First-principles data

Crystal & Symmetry & Functional & Result \\
\hline
C15H13FN2O3 & P-1 & r²SCAN+rVV10 & electric field gradient Vzz at F 27.1 ×10²¹ V/m²; EFG asymmetry parameter η at the F site 0.19 \\
AgNa5O4 & #12 & DFT-r2SCAN & electron occupation of the 4d subshell per silver atom 9.1; occupied Ag 4d band center relative to the valence band maximum -4.02 eV; electron occupation of the 2p subshell per oxygen atom 5.2; occupied O 2p band center relative to the valence band maximum -1.06 eV \\